DFT results

* the reaction WOF4* → WF4* + O* on Si-terminated tetragonal WSi2(112) precovered with 7.2 H per nm², 1.24 nm² cell: rev-vdW-DF2 (remark: DFT didn't follow the whole path) W–O distance in the transition state, breaking bond 2.71 Å, imaginary frequency of the transition state (magnitude, rigid slab) 30 cm⁻¹, net Bader charge of the adsorbate at the transition state -1.47 e, ZPVE correction to the forward barrier height -0.02 eV